Simulation summary

r2SCAN+rVV10 predicts that Ba₂OBrF (P3m1) has a nearest neighbours (Ba–O) of 2.44 Å, a nearest neighbours (Ba–F) of 2.57 Å and a nearest neighbours (Ba–Br) of 3.38 Å.

r2SCAN+U+rVV10 gives Rb3Ti2Br9 (Cmc21) an electrons per atom (filled shells, Rb 4p) of 6.0, a band centre from the valence band top (filled shells, Rb 4p) of -10.48 eV, an electrons per atom (filled shells, Ti 3d) of 2.5, a band centre from the valence band top (filled shells, Ti 3d) of -2.30 eV, an electrons per atom (filled shells, Br 4p) of 5.5 and a band centre from the valence band top (filled shells, Br 4p) of -2.63 eV.

r²SCAN predicts that Ga₆Pt₃Sr (P2₁/m) has a mean Bader charge (Sr) of 1.40 e, a mean Bader charge (Pt) of -1.38 e and a mean Bader charge (Ga) of 0.46 e.

r²SCAN gives Ni₇Ta₂ (C2/m) an elastic constant (C46) of 11.1 GPa.

r²SCAN predicts that Ti₅Ge₂Bi (I4/mcm) has a reflectance (450 nm) of 45 %, a reflectance (550 nm) of 47 %, a reflectance (633 nm) of 48 % and a reflectance (650 nm) of 48 %.

r²SCAN predicts that LuCu4Al8 (I4/mmm) has a plasma frequency of 4.49 eV, a rms Fermi velocity of 6.67 ×10⁵ m/s, a resistivity times mean free path of 17.2 ×10⁻¹⁶ Ω m², a lowest plasma frequency of 4.43 eV, a highest plasma frequency of 4.61 eV and a resistivity times mean free path along best axis of 15.9 ×10⁻¹⁶ Ω m².

r²SCAN predicts that AuAg₅Pd₆ (C2/m) has a volume of 16.0 Å³ per atom.

HSE06 gives NiLiOF₂ (P2₁/c) a sizes of the largest moments within atomic spheres (Ni) of 1.74 μB.

r²SCAN gives MoTiC₂ (R3m) an absorption of a small sphere in water (400 to 700 nm) of 7.6 μm²/μm³ and an absorption of a small sphere in water (700 to 1350 nm) of 0.94 μm²/μm³.

r²SCAN predicts that NbZr₂C₂ (C2/m) has a states at the Fermi level per eV per atom of its element (Zr 4d) of 0.53, a states at the Fermi level per eV per atom of its element (Nb 4d) of 0.97 and a states at the Fermi level per eV per atom of its element (C 2p) of 0.087.

r²SCAN predicts that GaRuLa₂ (P2₁/m) has a mean Bader charge (La) of 1.14 e, a mean Bader charge (Ru) of -1.47 e and a mean Bader charge (Ga) of -0.80 e.

r2SCAN+rVV10 gives BiKSe₂ (R-3m) a bulk over shear modulus of 1.67, a longitudinal sound speed of 3.50 km/s, a transverse sound speed of 2.02 km/s, a mean sound speed of 2.24 km/s, a Debye temperature of 215 K and a minimum lattice thermal conductivity of 0.43 W/(m K).

r²SCAN predicts that ordered Hf₀.₇₅Ti₀.₂₅O₂ (I-42m) has a gap slope with pressure of 5.2 meV/GPa, a theoretical gap slope with log volume of -1.08 eV, a theoretical least direct gap slope with log volume of -1.07 eV and a hydrostatic bulk modulus of 208 GPa.

r²SCAN gives PtPdHf₂ (Pmn2₁) an interband ε2 (3 eV) of 10 and an interband ε2 (5 eV) of 12.

r²SCAN gives barium monogermanide (BaGe) (Cmcm) a permittivity at 633 nm (ε1) of 10 and a permittivity at 633 nm (ε2) of 12.

r2SCAN+rVV10 predicts that Rb2SiTe2Se (C2/m) has a formation energy of -0.91 eV per atom.

r2SCAN+rVV10 predicts that Nb₂CoSe₄S₂ (C2/m) has a volume of 20.7 Å³ per atom.

r²SCAN predicts that wurtzite BeO (P63mc) has a bulk over shear modulus of 1.35, a longitudinal sound speed of 12.2 km/s, a transverse sound speed of 7.42 km/s, a mean sound speed of 8.20 km/s, a Debye temperature of 1285 K and a minimum lattice thermal conductivity of 4.2 W/(m K). In the lab, BeO (P63mc) shows a longitudinal speed of sound of 12.05 km/s (bromellite, polycrystal, 298 K, ultrasonic interferometry), a transverse speed of sound of 7.279 km/s (wurtzite, 298 K, Hill average from single-crystal constants, ultrasonic pulse) and a Debye temperature of 1173 K (approximate).

r²SCAN gives ZnCoSrGe₂ (I-4m2) a formation energy of -0.35 eV per atom.

r2SCAN+rVV10 predicts that HgYTe₂ (P-1) has a nearest neighbours (Hg–Hg) of 2.62 Å, a nearest neighbours (Hg–Te) of 2.71 Å and a nearest neighbours (Y–Te) of 3.05 Å.

r²SCAN gives Pt5Cu7 (P2) a states at the Fermi level of 0.39 per eV per atom.

r2SCAN+U predicts that SrScPuO6 (P-31c) has a magnetisation of 0.085 T.

r2SCAN+rVV10 shifted to the HSE06 gap gives C3H6N10O (P21/c) a refractive index at 589 nm (at 26° from a) of 1.66, a refractive index at 589 nm (along b) of 1.94 and a refractive index at 589 nm (at 22° from c) of 2.65.

r2SCAN+rVV10 predicts that C₈H₁₄N₂O₅ (Cc) has a mean electron effective mass of 6.20 electron masses.

r²SCAN predicts that Pd₅NiAs₄ (C2/m) has an interband ε2 (3 eV) of 10 and an interband ε2 (5 eV) of 8.5.

r²SCAN gives zirconium(III) nitride (ZrN) (P6₃/mmc) an electrons per atom (filled shells, Zr 4d) of 2.4, a band centre from the Fermi level (filled shells, Zr 4d) of -3.86 eV, an electrons per atom (filled shells, N 2p) of 4.1 and a band centre from the Fermi level (filled shells, N 2p) of -4.79 eV.

r2SCAN+U shifted to the HSE06 gap predicts that MnRb₂O₃ (Cmcm) has an onset of direct absorption at 1 per μm of 3.18 eV, a theoretical onset above band gap of 0.39 eV, an onset of direct absorption at 10 per μm of 3.85 eV, a direct absorption at 589 nm of 0.00 per μm and an efficiency of an ideal solar cell 0.5 μm thick by direct absorption of 2.1 %.

r²SCAN predicts that Fe₄MnVSi₂ (R-3m) has a volume of 10.8 Å³ per atom.

r2SCAN+rVV10 shifted to the HSE06 gap predicts that Rb2KAlP2 (Ibam) has a refractive index at long wavelengths of 2.37, an electronic permittivity of 5.64, a refractive index at 589 nm of 2.79, a birefringence at long wavelengths of 0.052, a birefringence at 589 nm of 0.243 and an onset of direct absorption at 1 per μm of 2.14 eV.

r²SCAN predicts that FeCeSi₂ (P-1) has a states at the Fermi level per eV per atom of its element (Ce 5d) of 0.36, a states at the Fermi level per eV per atom of its element (Ce 4f) of 1.57, a states at the Fermi level per eV per atom of its element (Fe 3d) of 0.38 and a states at the Fermi level per eV per atom of its element (Si 3p) of 0.12.

r²SCAN predicts that Ca3Ir4Al7 (C2/m) has a states at the Fermi level of 0.41 per eV per atom.

r2SCAN+U predicts that CrCuSbO₆ (P4₂nm) has a gap slope with pressure of 9.4 meV/GPa, a theoretical gap slope with log volume of -2.01 eV, a theoretical least direct gap slope with log volume of -2.72 eV, a log moment slope with log volume of 0.67 and a hydrostatic bulk modulus of 215 GPa.